Task: estimate the transition-state theory on rev-vdW-DF2//r²SCAN+rVV10 (no better than guessing on published processes) result for the initial uptake of Mo(CO)6 after the inhibitor trimethoxy(phenyl)silane (100 Pa; a layer with a one-molecule gap in each cell wherever it stays) on adsorbate-free Mo(110) against non-crystalline Si₃N₄ with 4.3 NH₂ and 4.3 NH per square nanometre (precursor partial pressure 10 Pa) (remark: this method missed its lab check on sticking probabilities; first steps on ideal surfaces, not a film's selectivity; one patch of a glass that a learned potential made; the slab has a lower form; this approach missed its lab check on selectivity; uptake on Mo(110) may be too high).
Answer: log10 of the uptake rate on Mo(110) over that on Si3N4 (150 °C) 13.2, log10 of the uptake rate on Mo(110) over that on Si3N4 (250 °C) 11.5 and log10 of the uptake rate on Mo(110) over that on Si3N4 (350 °C) 10.3